Calculated properties

[HSE] tetragonal MnFe2PtNi2 (110) [P4mm, no. 99], slab thickness = 3.7 Å (remark: not the ground state; doubtful: the cells may be in different spin or electronic states, so their differences needn't come from the stated change): average DOS within approximately ±0.2 eV of the Fermi level = 0.209 states/eV per atom, spin polarization P close to the Fermi level = 3.09 %, maximum local spin moment = 4.291 Bohr magnetons
[HSE] tetragonal Co3GaAl2 (110) [P4/mmm, no. 123], slab thickness = 6.0 Å: average DOS within approximately ±0.2 eV of the Fermi level = 0.373 states/eV per atom
[GGA-PBEsol] tetragonal PtCu3 (100) [I4/mmm, no. 139], slab thickness = 5.6 Å: average DOS within approximately ±0.2 eV of the Fermi level = 0.372 states/eV per atom
[HSE03] Y3MnAl3Si2 [P-62m] (remark: not the ground state): average DOS within approximately ±0.2 eV of the Fermi level = 0.350 states/eV per atom, spin polarization P close to the Fermi level = 5.58 %, maximum local spin moment = 3.607 Bohr magnetons